First-principles data

DFT-PBE gives LaInGa (space group P-6m2) (lattice fixed to that of LaHgGa) a DOS within ~0.2 eV of EF of 0.612 states/eV per atom and a ⟨vF⟩ of 4.811 10⁵ m/s.
mBJ gives scandium aluminate (space group Imma) a CBM effective mass of 2.09 m_0.
DFT (LDA) predicts that Zn2SeTe (space group P3m1) has a density ρ of 5.818 g/cm3, an average nearest-neighbor distance of 2.456 Å, a unit-cell parameter a of 4.074 Å, a unit-cell parameter c of 6.700 Å and a Zn-site bond length averaged over the 4 nearest neighbours of 2.502 Å.
revTPSS gives ZrNbRu2Si2 (space group Pm) a DOS within ~0.4 eV of EF of 0.610 states/eV per atom.
r²SCAN+rVV10 gives PbSi4C3Ge2 (space group P3m1) a calculated band-gap energy of 0.00 eV.
DFT-PBEsol gives NbWTi2O8 (space group P2/m) a unit-cell parameter a of 4.752 Å, a b-axis lattice constant of 2.889 Å, a unit-cell parameter c of 9.508 Å, a density ρ of 6.369 g/cm3, an average nearest-neighbor distance of 1.966 Å and a conventional-cell β of 91.70 degrees.
PBE+D3(BJ) predicts that 1T-platinum diselenide (space group P-3m1) (ε_biax = -2% in the (0001) plane) (remark: without LO-TO splitting) has a maximum zone-center phonon frequency (no LO-TO splitting) of 220 1/cm.
DFT (LDA) predicts that rock-salt ZrC (space group Fm-3m) (+4.5% uniaxial strain along [001], other dimensions held) has a lowest q = 0 optical phonon frequency ν_opt (minus sign if imaginary) of 325.0 1/cm.
DFT-PBEsol gives Fe2CoNi (space group I4/mmm) a ⟨vF⟩ of 3.036 10⁵ m/s, a largest local magnetic moment (spin contribution) of 2.584 μB, a direction-averaged Drude plasma frequency of 6.080 eV, an intraband plasma frequency ωp (E ∥ ab) of 6.320 eV, an unscreened plasma frequency along c of 5.571 eV and an orientation-averaged ρλ product of 6.435 10⁻¹⁶ Ω m².
TPSS predicts that tungsten disulphide (space group Fd-3m) has a DOS within ~0.4 eV of EF of 0.464 states/eV per atom.
DFT (LDA) predicts that CoCuO4 (space group Amm2) has a mean atomic volume of 8.6 Å3/atom.
DFT-PBEsol gives AlCu (space group P4/mmm) a bulk modulus of 125 GPa.
rev-vdW-DF2 predicts that SnGe4STe4 (space group R3m) (+1.5% strain along the [11-20] axis, no transverse cell relaxation) (remark: doubtful) has a reciprocal of the direction-averaged inverse hole effective mass of 0.201 m_0.
DFT-r2SCAN predicts that CsRbPt3S4 (space group Cmcm) has a density ρ of 6.482 g/cm3, an average nearest-neighbor distance of 2.648 Å, a unit-cell parameter a of 10.95 Å, a b-axis lattice constant of 13.54 Å and a unit-cell parameter c of 6.440 Å.
When unstrained PbSiO3 (P2/c) is measured, the density is 6.49 g/cm³ (crystalline). DFT-PBE gives PbSiO3 (space group Pm-3m) (-1.6% biaxial strain in the (111) plane) a unit-cell parameter a of 3.713 Å, a density ρ of 9.189 g/cm3, an average nearest-neighbor distance of 2.007 Å, a shortest center-to-vertex distance in the Pb coordination polyhedron of 2.607 Å, a longest Pb bond length in the first coordination shell of 2.644 Å and a strain along the (111) plane normal of 0.488 %.
PET-OMAD-S (machine-learned potential) predicts that Ti3NbN4 (space group Cmmm) has a bulk modulus of 267 GPa.
RPBE gives W2CoNi (space group Pmmm) (remark: doubtful: it includes the strain energy of another functional's geometry) a formation enthalpy of 0.07 eV/atom.
PET-MAD-S 1.6 (machine-learned potential) gives NbCrGe (space group P-62m) (under uniaxial strain of +1.5% in the [0001] direction) a mean atomic volume of 14.7 Å3/atom.
PET-OMat-S (machine-learned potential) gives TiMoN2 (space group P-6m2) (under uniaxial strain of -2.4% in the [1-100] direction) a mean atomic volume of 9.7 Å3/atom.
LDA (VWN) predicts that Sc2CO (space group R-3m) (ε_biax = -0.8% in the (0001) plane) has a DOS within ~0.2 eV of EF of 0.093 states/eV per atom.
DFT-PBEsol predicts that InAl3N4 (space group P3m1) (ε_biax = -1.5% in the (0001) plane) (remark: without LO-TO splitting) has a maximum zone-center phonon frequency (no LO-TO splitting) of 823 1/cm.
DFT-PBEsol predicts that nickel titanium (space group P-6m2) has a DOS within ~0.2 eV of EF of 1.363 states/eV per atom and a ⟨vF⟩ of 2.176 10⁵ m/s.
CHGNet 0.3.0+D3(BJ) (machine-learned potential) gives GaAl2N3 (space group P3m1) a lowest q = 0 optical phonon frequency ν_opt (minus sign if imaginary) of 124.7 1/cm.
PET-OMat-S (machine-learned potential) gives GeSe2 (space group I-42d) a mean atomic volume of 30.0 Å3/atom.